## Ga4Zn2Ti3 [C2/m]
r2SCAN results
real permittivity ε′ at 633 nm: 5.8
imaginary permittivity ε″ at 633 nm: 16

## MoTiN2 [P4/mmm]
r2SCAN results
interband contribution to ε_2 at 0.5 eV: 54
interband contribution to ε_2 at 0.75 eV: 81
interband contribution to ε_2 at 1 eV: 68
interband contribution to ε_2 at 1.25 eV: 46
interband contribution to ε_2 at 1.5 eV: 26
interband contribution to ε_2 at 2 eV: 13

## N2H3I3 [P2_1/m]
r2SCAN+rVV10 results
m_e*[010]: 0.42 m0
effective electron mass at 22° to the a* axis: 0.75 m0
electron effective mass along a direction 15° from [10−1]: 1.2 m0

## PdRhLa [Imma]
r2SCAN results
⟨V_Bader⟩(La): 20.1 Å3
⟨V_Bader⟩(Rh): 19.0 Å3
⟨V_Bader⟩(Pd): 18.4 Å3

## IrNa2H2F8 [C2/m]
r2SCAN results
iridium 5d occupation number per atom: 6.4
occupied Ir 5d band centre relative to the VBM: -3.15 eV
hydrogen 1s occupation number per atom: 0.3
occupied H 1s band centre relative to the VBM: -8.10 eV
fluorine 2p occupation number per atom: 5.6
occupied F 2p band centre relative to the VBM: -4.52 eV

## PdAu6Zn [I4/mmm]
r2SCAN results
⟨V_Bader⟩(Pd): 15.8 Å3
⟨V_Bader⟩(Au): 17.8 Å3
⟨V_Bader⟩(Zn): 11.2 Å3

## Ga4Au3Sr2Ge [P-4m2]
r2SCAN results
modulus of the germanium nuclear quadrupole coupling e²Qq/h: 55.9 MHz
highest-frequency Ge NQR line: 9.31 MHz

## Rb3HBrCl [P2_1/m]
r2SCAN+rVV10 results
m_e*[010]: 0.56 m0
electron effective mass along a direction 5° from [10−1]: 1.2 m0
effective electron mass at 25° to the a* axis: 2.1 m0

## LaKSiSe4 [P2_1]
r2SCAN+rVV10 results
m_e*[010]: 0.77 m0
electron effective mass at 2° from the a axis: 1.2 m0
electron mass 2° off the ab-plane normal: 7.8 m0

## PtFeTe4 [P2/m]
r2SCAN+rVV10 results
N(E_F): 0.40 per eV per atom

## NiCuLi2O4 [C2/c]
r2SCAN+U shifted to the HSE06 gap results
refractive index n at 65° from [100] (λ = 589 nm): 2.59
refractive index (589 nm, 24° from c): 2.88
refractive index n along [010] at λ = 589 nm: 3.05

## Ta2TiMg2N6 [C2/m]
r2SCAN results
electron DOS effective mass: 0.67 m0
effective density of states in the conduction band at 300 K: 1.4e+19 cm⁻³
splitting between the lowest and second-lowest conduction bands: 1.23 eV
hole effective mass m_h*: 0.51 m0
hole DOS mass m_dh: 1.3 m0
valence band effective density of states N_v at 300 K: 3.7e+19 cm⁻³

## AlCoLa2O6 [R-3]
r2SCAN+U shifted to the HSE06 gap results
direct optical absorption onset E_onset at 1 μm⁻¹: 4.23 eV
theoretical excess of the optical onset over the energy gap: 0.23 eV
direct optical absorption onset E_onset at 10 μm⁻¹: 4.77 eV
direct absorption coefficient at 589 nm: 0.00 per μm
theoretical maximum power conversion efficiency of a 0.5 μm thick solar cell from direct absorption: 0.0 %

## Cs2AgZn(SCN)5 [Pmn21]
r2SCAN results
electron mass parallel to the a-axis: 1.0 m0
electron effective mass along c: 2.4 m0
m_e*[010]: 3.1 m0

## Mo8V [I4/mmm]
r2SCAN results
⟨V_Bader⟩(V): 10.9 Å3
⟨V_Bader⟩(Mo): 15.9 Å3

## NbSr2TlO6 [P2_1/c]
HSE06 results
theoretical direct band gap: 3.88 eV
theoretical E_g (with SOC): 3.50 eV
theoretical smallest same-k valence-to-conduction gap with SOC: 3.88 eV